Compound & Symmetry & Theory & ΔE_f [eV/atom] & measured \\
\hline
La3Ni2In7 & Cmmm & DFT-r2SCAN & -0.54 & - \\
β-VO(SO4) & Pnma, #62 & r²SCAN+rVV10 & -1.97 & VO(SO4) (phase not stated): formation enthalpy = -1309 kJ/mol, or -1.938 eV/atom (298 K) \\
CsPd4Sb12 & Im-3, #204 & DFT-r2SCAN & -0.30 & - \\
RbOs2O6 & Fd-3m & DFT-PBEsol & -1.28 & - \\
FeAsSe & P21/c & r²SCAN+rVV10 & -0.24 & - \\
In4Bi3As & Pm-3m, #221 & r²SCAN+rVV10 & 0.03 & - \\
V2Mn3Ga & P-3m1, #164 & DFT-r2SCAN & -0.30 & - \\
TiV2C & Cmcm, #63 & DFT-r2SCAN & -0.42 & - \\